{"compound": "C12H14Cu3I3N4S", "space_group": "P-1, triclinic", "method": "r2SCAN+rVV10", "shear modulus G [GPa]": 6.1, "E-modulus [GPa]": 16.1, "Poisson's coefficient ν": 0.33, "ρ [g/cm³]": 2.88, "inverse volume compressibility [GPa]": 14.6, "universal anisotropy index A^U": 2.6}
{"compound": "La6MoO12", "space_group": "R-3, rhombohedral", "method": "r2SCAN", "shear modulus G [GPa]": 53.6, "E-modulus [GPa]": 141, "Poisson's coefficient ν": 0.32, "ρ [g/cm³]": 6.12, "inverse volume compressibility [GPa]": 130, "universal anisotropy index A^U": 0.05}